According to mTASK, ordered Cd₀.₅Zn₀.₅Se (Pmn2₁) has a conduction-band effective mass of 0.16 m_0. At the DFT (PBEsol) level, AgBiF4 (P4/mmm) shows a conduction-band effective mass of 0.48 m_0. At the r2SCAN meta-GGA level, Rb₃AuI₂ (I4/mmm) shows a conduction-band effective mass of 0.61 m_0. According to DFT (PBEsol), CuAlF₆ (R3̄) (remark: doubtful) has a conduction-band effective mass of 4.97 m_0. According to TASK, TlHBr2 (I4/mcm) has a conduction-band effective mass of 0.40 m_0. At the r2SCAN meta-GGA level, ordered InP₀.₂₅As₀.₇₅ (Pmn2₁) (remark: doubtful: the gap is so narrow that the bands may be inverted) shows a conduction-band effective mass of 0.02 m_0. According to HSEsol+SOC, CdHg2Zn2S5 (R3m) has a conduction-band effective mass of 0.13 m_0. According to rev-vdW-DF2, Bi₄Sb₂SeTe₈ (Cm) (remark: doubtful: the gap is so narrow that the bands may be inverted) has a conduction-band effective mass of 0.09 m_0. According to DFT (PBEsol), K₂Na₂PbO₄ (C2/m) has a conduction-band effective mass of 0.35 m_0. According to DFT-LDA, In₃Ga₃S₂Te₄ (Cm) has a conduction-band effective mass of 0.30 m_0. According to r2SCAN+rVV10, an atomically thin sheet of Mg₂MnCl₆ (C2/m) (1 ML) has a conduction-band effective mass of 1.57 m_0. According to DFT (PBEsol), Ca2Al2O5 (Ima2) has a conduction-band effective mass of 0.45 m_0. According to r2SCAN meta-GGA, Sn₂SiSe₄ (Cm) has a conduction-band effective mass of 0.49 m_0. According to AM05, KRbCd₂F₆ (Fm3̄m) has a conduction-band effective mass of 0.44 m_0. At the DFT (PBEsol) level, Ba3SrHf2Se8 (Pm) shows a conduction-band effective mass of 0.60 m_0. According to WC, LiAg3Cl4 (I-42m) has a conduction-band effective mass of 0.38 m_0. According to HSE06 hybrid DFT, AgHg₂GaSe₂S₂ (Fmm2) has a conduction-band effective mass of 0.09 m_0. At the DFT (PBEsol) level, CsRbC2O2 (Cmcm) shows a conduction-band effective mass of 0.58 m_0. At the HISS level, HfMoO₄ (I4₁/amd) shows a conduction-band effective mass of 1.02 m_0. At the r2SCAN meta-GGA level, Mg₂Cd₃S₄Te (R3m) shows a conduction-band effective mass of 0.20 m_0. According to DFT (PBEsol), GaPTe₂Se₂ (P1) has a conduction-band effective mass of 0.64 m_0. According to DFT-LDA, Sr2TaNO3 (Cmcm) (remark: doubtful) has a conduction-band effective mass of 0.26 m_0. According to LDA (VWN), Mg2Al2S2Se3 (P-3m1) has a conduction-band effective mass of 0.19 m_0. At the DFT (PBEsol) level, CsRbK2PdPtTe4 (P1) (remark: doubtful) shows a conduction-band effective mass of 0.49 m_0. According to r2SCAN+SOC, LiBaInCl6 (P312) has a conduction-band effective mass of 0.74 m_0. According to r2SCAN meta-GGA, Cs2BaCd2Te4 (C2/m) (remark: doubtful) has a conduction-band effective mass of 0.28 m_0. According to r2SCAN meta-GGA, K₂HfF₆ (P6̄2m) has a conduction-band effective mass of 0.67 m_0. According to HISS, a sheet of BiTe2 (C2/m) (3 layers) (remark: doubtful) has a conduction-band effective mass of 0.38 m_0. According to DFT (PBEsol), Sr4CaO5 (I4/m) (remark: doubtful) has a conduction-band effective mass of 0.52 m_0. According to HSE06 hybrid DFT, AgInTiS₃ (Cmcm) has a conduction-band effective mass of 0.83 m_0. At the DFT (PBEsol) level, Ba4Pd2TeS (Imma) shows a conduction-band effective mass of 0.57 m_0. According to GLLB-SC, an atomically thin sheet of ordered HfS₀.₅Se₁.₅ (Pmn2₁) (1 ML) has a conduction-band effective mass of 0.39 m_0.